PtAgCu2 (P4/mmm), (110) surface, 7.9 Å film
functional: PET-OMat-S (machine-learned potential)
surface energy: 1.42 J/m²

KLiMgO2 (C2/m), (110) surface, 9.5 Å film
functional: HISS
calculated smallest direct gap: 3.881 eV

Y4Mg5Sr (P4/mmm), neutral vacancy on the magnesium sublattice (VMg) (site 1 of 3), 40 atoms per supercell
functional: r2SCAN
density of states within about 0.4 eV of the Fermi level: 0.967 states/eV per atom

L12 PdCu3 (Pm-3m), Re substituting for Pd, 1 in 8
functional: r²SCAN+D3(BJ)-ATM
substitution energy: 2.61 eV

KBa3Nb4O12 (P4/mmm), neutral Ba vacancy (site 3 of 3), 40-atom cell, from the pure elements
functional: vdW-DF-cx
remark: doubtful: it includes the strain energy of another functional's geometry
defect formation energy: 4.60 eV

Pb7S3Se4 (Cm), neutral lead interstitial (Pb_i), 42-atom supercell, referenced to the pure elements
functional: PET-OMAD-S (machine-learned potential)
defect formation energy: 2.20 eV

In2Sb4Se4Te5 (Cm), sheet, 1 layer
functional: HSE06+D3(BJ)
calculated band gap: 0.77 eV

At2Br (C2)
functional: rVV10
volume: 41.9 Å³ per atom

Zn3Be2SSe4 (Cm)
functional: PET-MAD-S 1.6+D3(BJ) (machine-learned potential)
shear modulus (Hill average): 40.82 GPa
Young's modulus (Hill average): 102.9 GPa
Poisson's ratio (Hill average): 0.261
longitudinal speed of sound in a polycrystal: 5.113 km/s
transverse speed of sound in a polycrystal: 2.908 km/s
elastic Debye temperature: 358.6 K

ordered FeGa0.2Al0.8(110) (P4/mmm), t_film = 4.0 Å
functional: r2SCAN
remark: doubtful
work function: 4.51 eV

Sb2Se2Te (R-3m), substitutional iodine on the tellurium site (ITe), sublattice concentration 1/7
functional: HSE06+D3(BJ)
calculated widest gap near the Fermi level: 0.719 eV
calculated gap between filled and empty levels: 0.000 eV

MnCrNb2(110) (Fm-3m), t_film = 6.5 Å
functional: PBEsol
net moment: 0.55 μB per atom